Relaxed structures from a DFT study of the reaction NH* → N* + H* (decomposition of an adsorbed fragment; the group's H moves to a surface Ge atom that is two bonds from its site) bridging the two atoms of one dimer (Ge and Ge) on otherwise clean Ge(001)-2×1

They can include metastable forms and reference structures, such as a clean host or a free molecule. Learned potentials proposed many of the starting structures, and made any amorphous part.

A slab (Ge112H33N), relaxed in r2SCAN+rVV10 with the first 64 atoms held:
146
Lattice="16.001 0 0 0 16.001 0 0 0 25" pbc="T T F"
H 2 0.829 6
H 6 0.829 6
H 10.001 0.829 6
H 14.001 0.829 6
H 2 3.171 6
H 6 3.171 6
H 10.001 3.171 6
H 14.001 3.171 6
H 2 4.829 6
H 6 4.829 6
H 10.001 4.829 6
H 14.001 4.829 6
H 2 7.171 6
H 6 7.171 6
H 10.001 7.171 6
H 14.001 7.171 6
H 2 8.83 6
H 6 8.83 6
H 10.001 8.83 6
H 14.001 8.83 6
H 2 11.172 6
H 6 11.172 6
H 10.001 11.172 6
H 14.001 11.172 6
H 2 12.83 6
H 6 12.83 6
H 10.001 12.83 6
H 14.001 12.83 6
H 2 15.172 6
H 6 15.172 6
H 10.001 15.172 6
H 14.001 15.172 6
Ge 2 2 7
Ge 6 2 7
Ge 10.001 2 7
Ge 14.001 2 7
Ge 2 6 7
Ge 6 6 7
Ge 10.001 6 7
Ge 14.001 6 7
Ge 2 10.001 7
Ge 6 10.001 7
Ge 10.001 10.001 7
Ge 14.001 10.001 7
Ge 2 14.001 7
Ge 6 14.001 7
Ge 10.001 14.001 7
Ge 14.001 14.001 7
Ge 0 2 8.414
Ge 4 2 8.414
Ge 8.001 2 8.414
Ge 12.001 2 8.414
Ge 0 6 8.414
Ge 4 6 8.414
Ge 8.001 6 8.414
Ge 12.001 6 8.414
Ge 0 10.001 8.414
Ge 4 10.001 8.414
Ge 8.001 10.001 8.414
Ge 12.001 10.001 8.414
Ge 0 14.001 8.414
Ge 4 14.001 8.414
Ge 8.001 14.001 8.414
Ge 12.001 14.001 8.414
Ge 4.015 0 9.826
Ge 7.94 0 9.825
Ge 12.014 -0.001 9.825
Ge 15.939 0 9.822
Ge 4.058 3.998 9.818
Ge 7.986 3.994 9.813
Ge 12.062 3.995 9.818
Ge 15.988 4 9.822
Ge 4.018 8.001 9.829
Ge 7.974 8.001 9.838
Ge 12.005 8 9.838
Ge 15.933 8.001 9.83
Ge 4.058 12.003 9.82
Ge 7.985 12.007 9.812
Ge 12.061 12.005 9.818
Ge 15.987 12.002 9.823
Ge 1.969 0.001 11.144
Ge 2.031 4.001 11.144
Ge 10.025 3.99 11.126
Ge 1.969 8 11.146
Ge 2.03 12.002 11.144
Ge 10.023 12.007 11.123
Ge 9.969 -0.001 11.153
Ge 9.985 7.998 11.212
Ge 5.975 0 11.332
Ge 13.974 0 11.326
Ge 6.029 3.987 11.311
Ge 14.031 4 11.322
Ge 5.993 7.999 11.323
Ge 13.965 7.999 11.344
Ge 6.029 12.01 11.314
Ge 14.029 11.999 11.324
Ge 2.003 2.001 12.532
Ge 10.013 2.005 12.526
Ge 2 6 12.536
Ge 10.041 5.95 12.55
Ge 2.002 10.003 12.533
Ge 10.043 10.045 12.549
Ge 2.003 14.002 12.535
Ge 10.013 13.993 12.525
Ge 6.003 2.002 12.794
Ge 14.009 2.001 12.783
Ge 5.981 5.986 12.766
Ge 13.994 5.984 12.798
Ge 5.981 10.01 12.771
Ge 13.995 10.013 12.801
Ge 6.002 13.999 12.791
Ge 14.01 14 12.783
Ge 0.091 1.872 14.127
Ge 8.099 1.852 14.123
Ge 3.914 2.13 14.128
Ge 11.926 2.135 14.122
Ge 11.915 5.828 14.144
Ge 3.912 5.866 14.13
Ge 8.072 5.944 14.103
Ge 0.084 6.128 14.127
Ge 0.088 9.87 14.127
Ge 3.909 10.131 14.131
Ge 8.077 10.067 14.104
Ge 11.912 10.18 14.146
Ge 3.917 13.87 14.131
Ge 11.925 13.885 14.123
Ge 0.09 14.128 14.13
Ge 8.098 14.161 14.118
Ge 3.016 -0.001 14.913
Ge 11.012 0.01 14.896
Ge 0.988 4.001 14.917
Ge 3.015 7.997 14.916
Ge 0.989 11.998 14.916
Ge 9.068 3.91 14.981
Ge 9.063 12.104 14.979
Ge 8.955 8.001 15.05
Ge 11.401 7.997 15.154
Ge 0.626 0 15.741
Ge 8.63 0.004 15.742
Ge 3.38 3.996 15.746
Ge 0.624 7.998 15.741
Ge 3.381 12.002 15.747
Ge 11.454 3.971 15.793
Ge 11.453 12.043 15.783
N 10.078 7.83 16.546
H 10.062 8.53 17.283

A slab (Ge112H36N, net moment 1 μB), relaxed in r2SCAN+rVV10 with the first 64 atoms held:
149
Lattice="16.001 0 0 0 16.001 0 0 0 25" pbc="T T F"
H 2 0.829 6
H 6 0.829 6
H 10.001 0.829 6
H 14.001 0.829 6
H 2 3.171 6
H 6 3.171 6
H 10.001 3.171 6
H 14.001 3.171 6
H 2 4.829 6
H 6 4.829 6
H 10.001 4.829 6
H 14.001 4.829 6
H 2 7.171 6
H 6 7.171 6
H 10.001 7.171 6
H 14.001 7.171 6
H 2 8.83 6
H 6 8.83 6
H 10.001 8.83 6
H 14.001 8.83 6
H 2 11.172 6
H 6 11.172 6
H 10.001 11.172 6
H 14.001 11.172 6
H 2 12.83 6
H 6 12.83 6
H 10.001 12.83 6
H 14.001 12.83 6
H 2 15.172 6
H 6 15.172 6
H 10.001 15.172 6
H 14.001 15.172 6
Ge 2 2 7
Ge 6 2 7
Ge 10.001 2 7
Ge 14.001 2 7
Ge 2 6 7
Ge 6 6 7
Ge 10.001 6 7
Ge 14.001 6 7
Ge 2 10.001 7
Ge 6 10.001 7
Ge 10.001 10.001 7
Ge 14.001 10.001 7
Ge 2 14.001 7
Ge 6 14.001 7
Ge 10.001 14.001 7
Ge 14.001 14.001 7
Ge 0 2 8.414
Ge 4 2 8.414
Ge 8.001 2 8.414
Ge 12.001 2 8.414
Ge 0 6 8.414
Ge 4 6 8.414
Ge 8.001 6 8.414
Ge 12.001 6 8.414
Ge 0 10.001 8.414
Ge 4 10.001 8.414
Ge 8.001 10.001 8.414
Ge 12.001 10.001 8.414
Ge 0 14.001 8.414
Ge 4 14.001 8.414
Ge 8.001 14.001 8.414
Ge 12.001 14.001 8.414
Ge 4.019 -0.001 9.828
Ge 7.942 0.002 9.826
Ge 12.014 0.004 9.823
Ge 15.941 0.001 9.822
Ge 4.056 3.997 9.817
Ge 7.994 4 9.828
Ge 12.052 4.001 9.831
Ge 15.984 3.999 9.824
Ge 4.015 8 9.825
Ge 7.948 8.001 9.822
Ge 12.027 7.999 9.818
Ge 15.942 8 9.821
Ge 4.056 12.003 9.819
Ge 7.986 11.999 9.825
Ge 12.043 11.997 9.828
Ge 15.989 12.002 9.822
Ge 1.97 0 11.144
Ge 9.975 0.003 11.148
Ge 2.029 4 11.143
Ge 1.97 7.999 11.145
Ge 9.986 8.001 11.131
Ge 2.031 12.003 11.147
Ge 10.027 4.026 11.173
Ge 10.017 11.986 11.169
Ge 13.973 0.008 11.323
Ge 6.024 3.987 11.311
Ge 14.026 4.001 11.327
Ge 5.979 8.002 11.323
Ge 13.981 7.992 11.328
Ge 6.022 12.018 11.318
Ge 14.022 12.006 11.313
Ge 5.977 15.995 11.338
Ge 2 2 12.53
Ge 10.001 2.007 12.547
Ge 1.998 5.999 12.535
Ge 1.998 10 12.533
Ge 10.001 9.961 12.535
Ge 2 14.003 12.538
Ge 9.964 14.008 12.52
Ge 10.038 6.038 12.551
Ge 5.998 2.001 12.793
Ge 14.002 2.001 12.794
Ge 5.981 5.984 12.76
Ge 13.988 5.989 12.794
Ge 5.98 10.014 12.766
Ge 14.019 10.01 12.767
Ge 6.019 14.002 12.808
Ge 14.012 14.005 12.772
Ge 8.091 10.026 14.046
Ge 0.089 1.872 14.127
Ge 8.08 1.855 14.145
Ge 3.91 2.129 14.127
Ge 11.919 2.146 14.144
Ge 3.914 5.866 14.126
Ge 11.9 5.916 14.128
Ge 8.08 6.018 14.061
Ge 0.079 6.128 14.121
Ge 0.087 9.871 14.128
Ge 11.907 10.011 14.051
Ge 3.911 10.135 14.127
Ge 3.919 13.87 14.128
Ge 11.904 13.978 14.071
Ge 0.085 14.132 14.132
Ge 8.123 14.094 14.127
Ge 10.96 0.051 14.939
Ge 9.038 3.949 14.939
Ge 0.985 4.004 14.913
Ge 3.017 7.999 14.908
Ge 0.984 12.001 14.916
Ge 3.015 15.998 14.914
Ge 8.717 12.028 15.312
Ge 11.211 11.988 15.328
Ge 8.4 8.024 15.469
Ge 11.656 7.986 15.455
Ge 0.623 0.003 15.744
Ge 3.377 3.999 15.743
Ge 11.422 4.031 15.741
Ge 0.623 7.996 15.738
Ge 3.376 12.003 15.743
Ge 8.577 15.975 15.745
N 10.029 8.195 16.249
H 7.341 8.02 16.585
H 12.708 8.048 16.579
H 8.215 11.979 16.765
H 11.774 12.009 16.757

A slab (Ge112H33N), relaxed in r2SCAN+rVV10 with the first 64 atoms held:
146
Lattice="16.001 0 0 0 16.001 0 0 0 25" pbc="T T F"
H 2 0.829 6
H 6 0.829 6
H 10.001 0.829 6
H 14.001 0.829 6
H 2 3.171 6
H 6 3.171 6
H 10.001 3.171 6
H 14.001 3.171 6
H 2 4.829 6
H 6 4.829 6
H 10.001 4.829 6
H 14.001 4.829 6
H 2 7.171 6
H 6 7.171 6
H 10.001 7.171 6
H 14.001 7.171 6
H 2 8.83 6
H 6 8.83 6
H 10.001 8.83 6
H 14.001 8.83 6
H 2 11.172 6
H 6 11.172 6
H 10.001 11.172 6
H 14.001 11.172 6
H 2 12.83 6
H 6 12.83 6
H 10.001 12.83 6
H 14.001 12.83 6
H 2 15.172 6
H 6 15.172 6
H 10.001 15.172 6
H 14.001 15.172 6
Ge 2 2 7
Ge 6 2 7
Ge 10.001 2 7
Ge 14.001 2 7
Ge 2 6 7
Ge 6 6 7
Ge 10.001 6 7
Ge 14.001 6 7
Ge 2 10.001 7
Ge 6 10.001 7
Ge 10.001 10.001 7
Ge 14.001 10.001 7
Ge 2 14.001 7
Ge 6 14.001 7
Ge 10.001 14.001 7
Ge 14.001 14.001 7
Ge 0 2 8.414
Ge 4 2 8.414
Ge 8.001 2 8.414
Ge 12.001 2 8.414
Ge 0 6 8.414
Ge 4 6 8.414
Ge 8.001 6 8.414
Ge 12.001 6 8.414
Ge 0 10.001 8.414
Ge 4 10.001 8.414
Ge 8.001 10.001 8.414
Ge 12.001 10.001 8.414
Ge 0 14.001 8.414
Ge 4 14.001 8.414
Ge 8.001 14.001 8.414
Ge 12.001 14.001 8.414
Ge 4.015 0 9.825
Ge 7.943 0 9.827
Ge 12.013 0.002 9.822
Ge 15.939 0.001 9.82
Ge 4.055 3.997 9.814
Ge 7.989 4.002 9.825
Ge 12.053 4.002 9.828
Ge 15.985 3.998 9.823
Ge 4.023 8 9.825
Ge 7.957 8.001 9.837
Ge 12.016 8 9.827
Ge 15.946 7.998 9.819
Ge 4.056 12.006 9.812
Ge 7.986 11.997 9.83
Ge 12.038 11.996 9.833
Ge 15.993 12.006 9.815
Ge 1.967 0.002 11.142
Ge 2.03 4 11.14
Ge 1.975 8 11.14
Ge 2.032 12.007 11.141
Ge 10.026 4.023 11.163
Ge 9.988 8.003 11.182
Ge 10.012 11.971 11.189
Ge 9.975 15.995 11.152
Ge 13.972 0.01 11.321
Ge 6.018 3.991 11.307
Ge 14.028 3.996 11.322
Ge 5.982 8.001 11.332
Ge 13.98 7.993 11.318
Ge 6.014 12.023 11.31
Ge 14.03 12.019 11.299
Ge 5.972 15.999 11.329
Ge 1.996 2.002 12.53
Ge 9.992 2.006 12.532
Ge 2 6 12.529
Ge 2.007 10.004 12.523
Ge 1.998 14.004 12.534
Ge 9.97 13.993 12.536
Ge 10.021 6.015 12.581
Ge 10.01 9.967 12.609
Ge 14.051 10.022 12.733
Ge 5.993 2.003 12.782
Ge 13.995 2 12.794
Ge 5.989 5.977 12.763
Ge 14.005 5.989 12.782
Ge 5.977 10.028 12.758
Ge 6.011 14.007 12.796
Ge 14.009 14.01 12.773
Ge 0.084 1.872 14.126
Ge 8.075 1.86 14.123
Ge 3.909 2.131 14.123
Ge 11.905 2.136 14.134
Ge 11.934 5.8 14.147
Ge 3.915 5.864 14.117
Ge 8.055 6.025 14.118
Ge 0.088 6.128 14.116
Ge 0.1 9.877 14.111
Ge 3.912 10.14 14.117
Ge 8.038 10.068 14.099
Ge 11.997 10.088 14.085
Ge 3.917 13.874 14.122
Ge 11.912 13.976 14.092
Ge 0.084 14.134 14.129
Ge 8.102 14.102 14.124
Ge 3.012 -0.001 14.91
Ge 10.944 0.045 14.922
Ge 0.986 4.001 14.911
Ge 9.002 3.952 14.925
Ge 3.023 8.001 14.896
Ge 0.988 12.006 14.909
Ge 11.412 7.979 15.157
Ge 11.168 12.011 15.366
Ge 8.665 12.055 15.366
Ge 8.317 8.062 15.588
Ge 0.621 0.003 15.741
Ge 3.377 4.001 15.738
Ge 0.629 8.003 15.725
Ge 3.379 12.006 15.738
Ge 8.566 15.988 15.724
Ge 11.38 3.968 15.789
N 10.011 8.345 16.123
H 11.77 12.027 16.78

A slab (Ge112H33N), relaxed in r2SCAN+rVV10 with the first 64 atoms held:
146
Lattice="16.001 0 0 0 16.001 0 0 0 25" pbc="T T F"
H 2 0.829 6
H 6 0.829 6
H 10.001 0.829 6
H 14.001 0.829 6
H 2 3.171 6
H 6 3.171 6
H 10.001 3.171 6
H 14.001 3.171 6
H 2 4.829 6
H 6 4.829 6
H 10.001 4.829 6
H 14.001 4.829 6
H 2 7.171 6
H 6 7.171 6
H 10.001 7.171 6
H 14.001 7.171 6
H 2 8.83 6
H 6 8.83 6
H 10.001 8.83 6
H 14.001 8.83 6
H 2 11.172 6
H 6 11.172 6
H 10.001 11.172 6
H 14.001 11.172 6
H 2 12.83 6
H 6 12.83 6
H 10.001 12.83 6
H 14.001 12.83 6
H 2 15.172 6
H 6 15.172 6
H 10.001 15.172 6
H 14.001 15.172 6
Ge 2 2 7
Ge 6 2 7
Ge 10.001 2 7
Ge 14.001 2 7
Ge 2 6 7
Ge 6 6 7
Ge 10.001 6 7
Ge 14.001 6 7
Ge 2 10.001 7
Ge 6 10.001 7
Ge 10.001 10.001 7
Ge 14.001 10.001 7
Ge 2 14.001 7
Ge 6 14.001 7
Ge 10.001 14.001 7
Ge 14.001 14.001 7
Ge 0 2 8.414
Ge 4 2 8.414
Ge 8.001 2 8.414
Ge 12.001 2 8.414
Ge 0 6 8.414
Ge 4 6 8.414
Ge 8.001 6 8.414
Ge 12.001 6 8.414
Ge 0 10.001 8.414
Ge 4 10.001 8.414
Ge 8.001 10.001 8.414
Ge 12.001 10.001 8.414
Ge 0 14.001 8.414
Ge 4 14.001 8.414
Ge 8.001 14.001 8.414
Ge 12.001 14.001 8.414
Ge 7.942 0.001 9.831
Ge 12.007 0.004 9.828
Ge 15.937 0.001 9.823
Ge 4.049 3.995 9.81
Ge 7.985 4.003 9.822
Ge 12.055 4.002 9.826
Ge 15.986 3.997 9.819
Ge 4.022 8.001 9.825
Ge 7.959 8.001 9.832
Ge 12.021 8.001 9.824
Ge 15.948 7.999 9.82
Ge 4.055 12.007 9.811
Ge 7.988 11.997 9.834
Ge 12.041 11.993 9.832
Ge 15.995 12.007 9.816
Ge 4.021 15.999 9.83
Ge 2.027 3.998 11.14
Ge 1.976 8.001 11.142
Ge 2.033 12.008 11.143
Ge 1.967 15.999 11.141
Ge 10.023 4.017 11.157
Ge 9.992 8.021 11.171
Ge 10.02 11.997 11.191
Ge 9.969 15.991 11.165
Ge 13.968 0.004 11.324
Ge 6.012 3.978 11.3
Ge 14.031 3.986 11.318
Ge 5.988 8.012 11.327
Ge 13.98 7.999 11.321
Ge 6.01 12.038 11.309
Ge 14.031 12.026 11.296
Ge 5.978 15.983 11.343
Ge 1.996 1.999 12.529
Ge 9.997 2.015 12.541
Ge 2 5.999 12.526
Ge 2.002 10.003 12.525
Ge 2.001 14.005 12.54
Ge 10.033 6.028 12.557
Ge 9.991 9.974 12.609
Ge 9.952 14.003 12.564
Ge 5.961 5.976 12.736
Ge 14.041 10.032 12.735
Ge 5.989 1.996 12.783
Ge 13.994 1.995 12.796
Ge 14.016 5.982 12.766
Ge 5.978 10.039 12.751
Ge 6.05 14.001 12.83
Ge 13.996 14.007 12.782
Ge 8.066 1.816 14.134
Ge 0.084 1.867 14.127
Ge 3.905 2.123 14.124
Ge 11.903 2.106 14.139
Ge 11.948 5.786 14.128
Ge 3.908 5.863 14.121
Ge 8.04 5.926 14.07
Ge 0.09 6.124 14.114
Ge 0.093 9.884 14.113
Ge 3.913 10.148 14.116
Ge 11.98 10.145 14.083
Ge 8.022 10.299 14.111
Ge 3.93 13.868 14.121
Ge 11.902 13.934 14.112
Ge 0.079 14.134 14.128
Ge 8.135 13.955 14.19
Ge 10.938 0.006 14.924
Ge 9.038 3.884 14.949
Ge 0.986 3.995 14.91
Ge 3.025 8.008 14.893
Ge 0.989 12.011 14.913
Ge 3.015 15.988 14.912
Ge 11.486 7.988 15.114
Ge 8.508 8.112 15.142
Ge 11.091 12.014 15.428
Ge 0.622 -0.001 15.742
Ge 3.377 3.995 15.739
Ge 0.628 8.003 15.72
Ge 3.38 12.008 15.741
Ge 8.568 15.933 15.709
Ge 11.419 3.961 15.785
Ge 8.554 12.063 15.806
N 10.015 8.311 16.034
H 11.881 12.016 16.754
